Calculated properties

Calculations on TmRh4B4 (space group Ccce) with r2SCAN yield a shortest B–B bond length of 1.76 angstrom, a nearest-neighbour Rh–B distance of 2.14 angstrom and a nearest-neighbour Tm–Rh distance of 2.87 angstrom.
With r2SCAN, we obtain for Mo3Cr3Ga2 (space group Pmm2, #25) a nearest-neighbour Mo–Cr distance of 2.37 angstrom, a shortest Cr–Cr bond length of 2.39 angstrom, a shortest Mo–Mo bond length of 2.43 angstrom and a nearest-neighbour Cr–Ga distance of 2.66 angstrom.
Calculations on CoGaAl2 (space group Cmcm, #63) with r2SCAN yield a nearest-neighbour Co–Al distance of 2.43 angstrom and a nearest-neighbour Co–Ga distance of 2.48 angstrom.
Calculations on Ba3GaAs3 (space group Pnma, #62) with r2SCAN+rVV10 yield a nearest-neighbour Ga–As distance of 2.49 angstrom and a nearest-neighbour Ba–As distance of 3.18 angstrom.
Calculations on SrPt2Sn2 (space group P21/m) with r2SCAN yield a nearest-neighbour Pt–Sn distance of 2.67 angstrom and a nearest-neighbour Sr–Pt distance of 3.15 angstrom.
Calculations on Fr2InAmI6 (space group Fm-3m, #225) with r2SCAN+rVV10 yield a nearest-neighbour Am–I distance of 3.10 angstrom, a nearest-neighbour In–I distance of 3.12 angstrom and a nearest-neighbour Fr–I distance of 4.40 angstrom.
With r2SCAN+rVV10, we obtain for Rb2SrCeTe4 (space group P2/m, #10) a nearest-neighbour Ce–Te distance of 3.07 angstrom, a nearest-neighbour Sr–Te distance of 3.30 angstrom and a nearest-neighbour Rb–Te distance of 3.57 angstrom.
With r2SCAN, we obtain for CsCrO3(OH) (space group P2_1/c, #14) a nearest-neighbour O–H distance of 1.00 angstrom, a nearest-neighbour Cr–O distance of 1.60 angstrom and a nearest-neighbour Cs–O distance of 3.13 angstrom.
With r2SCAN, we obtain for FeNi2PtN (space group P4/mmm, #123) a nearest-neighbour Ni–N distance of 1.89 angstrom, a nearest-neighbour Fe–N distance of 1.92 angstrom and a nearest-neighbour Fe–Pt distance of 2.68 angstrom.
Calculations on LaRh5SbP2 (space group P4/mmm, #123) with r2SCAN yield a nearest-neighbour Rh–P distance of 2.27 angstrom, a nearest-neighbour Rh–Sb distance of 2.66 angstrom and a nearest-neighbour La–Rh distance of 2.85 angstrom.
With r2SCAN, we obtain for ScPt4 (space group Imma) a shortest Pt–Pt bond length of 2.62 angstrom and a nearest-neighbour Sc–Pt distance of 2.78 angstrom.
Calculations on Y2RuRh (space group Fm-3m, #225) with r2SCAN yield a nearest-neighbour Y–Rh distance of 2.95 angstrom and a nearest-neighbour Y–Ru distance of 2.95 angstrom.
With r2SCAN+U, we obtain for BaMgVF6 (space group P-31c) a nearest-neighbour Mg–F distance of 1.99 angstrom, a nearest-neighbour V–F distance of 2.09 angstrom and a nearest-neighbour Ba–F distance of 2.61 angstrom.
Calculations on RbTiVBr6 (space group C2/c) with r2SCAN+U+rVV10 yield a nearest-neighbour Ti–Br distance of 2.59 angstrom, a nearest-neighbour V–Br distance of 2.63 angstrom and a nearest-neighbour Rb–Br distance of 3.36 angstrom.
Calculations on Fe7CoN2 (space group Fm-3m) with r2SCAN yield a nearest-neighbour Fe–N distance of 1.89 angstrom, a nearest-neighbour Fe–Co distance of 2.67 angstrom and a shortest Fe–Fe bond length of 2.67 angstrom.
Calculations on Fe2Co3Pt4 (space group C2/m, #12) with r2SCAN yield a shortest Co–Co bond length of 2.48 angstrom, a nearest-neighbour Co–Pt distance of 2.59 angstrom and a nearest-neighbour Fe–Co distance of 2.61 angstrom.